At the HSE06 hybrid DFT level, Cl on C's site next to interstitial F in 4H-SiC [P63mc] (4H polytype, charge -1, spin 1/2, on the hexagonal site of C, about C1 symmetry, nucleus: Si with 3 C at 1.83 to 1.84 Å, 1 Cl at 2.53 Å and 2 Si at 2.64 Å, with the most spin) (remark: the isotropic part lacks core polarization) shows a ²⁹Si isotropic hyperfine coupling constant of -90.5 MHz and an anisotropic ²⁹Si hyperfine constant b (A∥ = a + 2b) of -46.9 MHz. According to PBEsol on HSE06 geometries, substitutional Pt neighboring substitutional S in Si (charge -1, spin 1/2, about Cs symmetry, nucleus: Si with 4 Si at 2.36 to 2.37 Å, 3.83 Å from the atom with the most spin, mean of 2 alike) (remark: this charge is never the stable one; the isotropic part lacks core polarization) has a ²⁹Si isotropic hyperfine coupling constant of -34.2 MHz and an anisotropic ²⁹Si hyperfine constant b (A∥ = a + 2b) of -3.00 MHz.